DFT results

We ran r2SCAN on an O atom (bonded to 3 In and 1 Ga; to 1 In, 1 Ga and 1 Zn without the defect; 3.68 Å from the defect) at interstitial H (charge -1; as a hydroxyl; nearest metals Zn at 2.6 Å, In at 2.7 Å, In at 2.7 Å, Ga at 3.0 Å and Ga at 3.3 Å) in amorphous InGaZnO4 of low density (5.24 g/cm³) (remark: not checked against measurements; a learned potential made the glass; metals trap two of the electrons, and in HSE06 such forms are almost never as stable as charge +1; includes a lasting rearrangement of the glass; without the cell's charged background, about 0.2 eV higher per unit of positive charge; with the core hole its sign may differ) and found that its initial-state ΔBE(O 1s) vs. the O mean in the defect-free film is -0.04 eV and its initial-state O 1s core-level shift (CLS) from the same atom's binding energy in the pristine structure is 0.37 eV.

When the etch step (*N)2SiF2 + HF(g) + NH3(g) → (*N)SiF3 + *NH + NH3(g) (HF breaking the Si-N back bond, with NH3 as the proton's relay; once the site has reacted with 1 HF; the site also has a dative bond to *NH2) on β-Si3N4(0001) with OH and NH coverages of 6.0 and 6.0 nm⁻² (supercell cross-section 1.50 nm²) is calculated with RPBE//r2SCAN+rVV10 (remark: r2SCAN+rVV10 missed its lab check on barriers; a higher saddle may lie on the way; a lower path may exist; the saddle covers only a later part of the step; the saddle covers only part of the step; the surface is metastable, as it has a lower form), the reverse activation energy relative to the adsorbed products is 1.18 eV.

We ran r2SCAN on HSE06 geometries on the F_i–F_i pair in alpha-quartz silicon dioxide (charge -1, spin 1/2, about C1 symmetry, nucleus: F with 1 Si at 1.70 Å, part of the defect, 2.46 Å from the atom with the most spin) (remark: this charge is never the stable one; HSE06, which gave the structure, may spread the hole too far; in a test radical the isotropic part was over 25% off the all-electron value) and found that its ¹⁹F isotropic hyperfine interaction A_iso is -18.8 MHz and its b(¹⁹F) in A∥ = a + 2b is 10.7 MHz.

When an ordered monolayer of the thiol C11H24OS (R-SH → RS* + H*, R = 11-hydroxyundecyl, H* on a surface anion) on bare monoclinic HfO2(-111) (4.58 molecules per nm², 2 per cell) is calculated with optB88-vdW on rev-vdW-DF2 geometries (remark: not checked against measurements; protons moved, so the layer isn't quite the equation's product), the energy change per molecule on reaction of the gas with the uncoated surface (negative if energy is released) is -2.56 eV.

We ran DD-PBE0 on r2SCAN+rVV10 geometries on rutile TiO2 with 2 Al for Ti and 1 O vacancy in 16 formula units (lowest arrangement found, (110) film clamped to the lattice of RuO2, space group Cm) (remark: not checked against measurements; the rutile cell can't hold a distortion that may lower it; for one orientation of the dopants) and found that its calculated bandgap energy is 3.47 eV.

We ran r2SCAN on the F_O defect in a-In-Ga-Zn-O with a cation ratio of In:Ga:Zn = 2:2:1 (charge +1, as a fluoride ion, with F bonded to Zn at 2.02 Å, In at 2.17 Å, In at 2.47 Å, In at 2.56 Å) (remark: a learned potential made the glass) and found that its ω_max of the defect (harmonic, host fixed) is 401 1/cm and its Bader charge on that F atom is -0.80 e.

When gaseous PdO2 (name: palladium dioxide) is calculated with binary-encounter-Bethe (BEB) theory on Hartree-Fock orbitals with an ωB97M-V threshold (remark: not checked against measurements; its ionization threshold is unsure; Hartree-Fock's electronic state may differ from DFT's; a ground state's spin is unsure; spin-contaminated), the total electron impact ionisation cross-section at 100 eV is 6.88 Å², the total electron impact ionisation cross-section at 200 eV is 6.10 Å², the total electron impact ionisation cross-section at 500 eV is 3.94 Å² and the total electron impact ionisation cross-section at 1000 eV is 2.48 Å².

We ran r2SCAN on a Ta_Zn center in zincite (zinc(II) oxide) (in the q = +3 charge state) and found that its on-site force constant of Ta along the softest direction is 40.5 eV/Å², its Ta self-force constant in the principal direction of intermediate stiffness is 47.4 eV/Å² and its on-site force constant of Ta along the stiffest direction is 47.4 eV/Å².